Zr<sub>6</sub>C<sub>2</sub>O [P-31m] by MACE-MPA-0 (machine-learned potential) -> incompressibility 136 GPa